Computed values

DD-r2SCAN + one-dimensional multiphonon theory with HSE06 coupling predicts that substitutional phosphorus on the hafnium site in monoclinic hafnium(IV) oxide (total spin moment of 0 μB in the +1 charge state and 1 μB in the 0 charge state, with a metastable structure in the 0 charge state) (remark: one charge is never the lowest (negative U); from an extrapolated curve; near or past the s-wave limit, so it only shows fast capture; such values missed their lab check badly, and real capture can be far faster) has a direct non-radiative multiphonon capture cross-section for electrons at room temperature, defect initially in charge state +1 of 9.5e-13 cm².
DD-r2SCAN + one-dimensional multiphonon theory with HSE06 coupling gives substitutional tantalum on the gallium site in α-gallium mononitride (net spin moment: 0 μB for charge +2, 1 μB for charge +1) (remark: other routes probably dominate; such values missed their lab check badly, and real capture can be far faster) a direct non-radiative multiphonon capture cross-section for electrons at room temperature, defect initially in charge state +2 of 1.9e-14 cm².